Measurements on ZrO2 (phase not stated) find an electron affinity of 2.07 eV.
Task: estimate the HSE06@PBE result for the (010) facet of monoclinic ZrO2 (P2_1/c) (7.9 Å film).
Answer: electron affinity 1.33 eV